Computed values

* TiFe2In (P4/mmm), ↑↑↓↓ spin order: r²SCAN density of states within about 0.4 eV of the Fermi level 0.641 states/eV per atom, largest spin moment on one atom 2.514 μB
* FeCo3Pd4Ni6 (Pm): v2-sregTM density of states within about 0.4 eV of the Fermi level 1.103 states/eV per atom, spin polarisation near the Fermi level -68.55 %, largest spin moment on one atom 2.946 μB
* SnPt3S4Se4 (P3m1), at 1 GPa: DFT-LDA density of states within about 0.4 eV of the Fermi level 0.177 states/eV per atom
* Sr8AuN4 (R-3m), shear strain of +2.4% between the [11-20] and [0001] directions: DFT-LDA density of states within about 0.4 eV of the Fermi level 0.246 states/eV per atom, energy relative to the unstrained cell 0.491 meV/atom, shear stress 0.256 GPa
* NbW3Se7Te (P3m1), +3% uniaxial strain along [1-100], other dimensions held: GFN1-xTB (tight binding) density of states within about 0.4 eV of the Fermi level 0.355 states/eV per atom
* Hf3WSi2C6 (P3m1): HSE density of states within about 0.4 eV of the Fermi level 0.250 states/eV per atom
* Pd2AuMg (P42/mmc), uniaxial [110] strain of +1%: GGA-PBEsol density of states within about 0.4 eV of the Fermi level 0.305 states/eV per atom, energy relative to the unstrained cell 0.521 meV/atom, uniaxial stress, positive in tension 1.371 GPa
* CrPd8 (I4/mmm), non-spin-polarized: HSE density of states within about 0.4 eV of the Fermi level 0.826 states/eV per atom
* CaLaY2Te4 (Imma), Imma atomic arrangement with 62% mixed pairs: r²SCAN density of states within about 0.4 eV of the Fermi level 0.537 states/eV per atom, energy relative to the P2/m order 19.68 meV/atom
* TaTi3Si4C8 (R3m): GGA-PBEsol density of states within about 0.4 eV of the Fermi level 0.177 states/eV per atom
* TaOsP (Pnma): LAK density of states within about 0.4 eV of the Fermi level 0.297 states/eV per atom
* Ni7PtSn8 (P-3m1), uniaxial [1-100] strain of -1.5%: HSE density of states within about 0.4 eV of the Fermi level 0.343 states/eV per atom, energy relative to the unstrained cell 1.279 meV/atom, uniaxial stress, positive in tension -1.636 GPa
* VP2O6F2 (P-3): r²SCAN+D3(BJ) density of states within about 0.4 eV of the Fermi level 0.224 states/eV per atom, spin polarisation near the Fermi level 100 %, largest spin moment on one atom 1.063 μB
* Co2AgCu (R-3m), ↑↑↓↓ spin order: MS-B86bl density of states within about 0.4 eV of the Fermi level 0.776 states/eV per atom, largest spin moment on one atom 1.729 μB, energy relative to the parallel start 147.4 meV per Co atom
* Yb4SiSe3 (Fmmm): GGA-PBEsol (remark: doubtful: the average over energy may be far from the value at the Fermi level itself, and can even change the other way) density of states within about 0.4 eV of the Fermi level 5.861 states/eV per atom
* Ru2PO5 (I41/amd), cell parameters taken from Fe2PO5: SCAN+rVV10 density of states within about 0.4 eV of the Fermi level 0.163 states/eV per atom
* NbHfPt2S8 (C2/m): OFR2 density of states within about 0.4 eV of the Fermi level 0.242 states/eV per atom
* Pb4Si7C (Pm): SG4 density of states within about 0.4 eV of the Fermi level 0.262 states/eV per atom
* TaIr (Pmma): GGA-PBEsol density of states within about 0.4 eV of the Fermi level 0.763 states/eV per atom
* NbMnAl (P63/mmc), ferromagnetic (11-20) planes stacked antiferromagnetically: MS0 density of states within about 0.4 eV of the Fermi level 0.643 states/eV per atom, largest spin moment on one atom 2.920 μB
* indium antimonide (Cmcm), shear strain of +1.5% between the [010] and [100] directions: GGA-PBEsol density of states within about 0.4 eV of the Fermi level 0.381 states/eV per atom, shear stress 0.443 GPa
* Ga4Al2N3AsP2 (R3), (0001) biaxial strain, ε∥ = +2.4%, ε⊥ = 0: HSE density of states within about 0.4 eV of the Fermi level 0.047 states/eV per atom
* Cr3WB4 (Pc), +2.4% biaxial strain in the (001) plane, other dimensions held: r²SCAN density of states within about 0.4 eV of the Fermi level 0.582 states/eV per atom, energy relative to the unstrained cell 23.58 meV/atom, mean in-plane stress, positive in tension 16.91 GPa
* Al4NP2Sb (Ima2): HSE density of states within about 0.4 eV of the Fermi level 0.144 states/eV per atom
* Fe7Pt2Co5 (P4/mmm): MS-B86bl density of states within about 0.4 eV of the Fermi level 0.610 states/eV per atom, spin polarisation near the Fermi level -52.31 %, largest spin moment on one atom 2.995 μB
* HfZrSn2As2 (P4mm): OFR2 density of states within about 0.4 eV of the Fermi level 0.439 states/eV per atom
* CaPd4O8 (R-3m), cell parameters taken from CaNi4O8: DFT-LDA density of states within about 0.4 eV of the Fermi level 0.835 states/eV per atom
* TaNbO4 (Pmn21), pressurized to 20 GPa: DFT-LDA density of states within about 0.4 eV of the Fermi level 0.366 states/eV per atom
* Hf5ZrMnMg5 (Imm2), on the lattice of Hf5ZrMnZn5: r²SCAN density of states within about 0.4 eV of the Fermi level 0.489 states/eV per atom
* Fe3Co2Pt6Ni (Amm2), pressurized to 1.5 GPa: r²SCAN density of states within about 0.4 eV of the Fermi level 0.686 states/eV per atom, spin polarisation near the Fermi level -54.34 %, largest spin moment on one atom 3.280 μB
* TaV3B4 (Cm), Imm2 configuration: DFT-LDA density of states within about 0.4 eV of the Fermi level 0.314 states/eV per atom
* Hf3PtSe8 (P-3m1), (0001) biaxial strain, ε = -4.5%: DFT-LDA density of states within about 0.4 eV of the Fermi level 0.172 states/eV per atom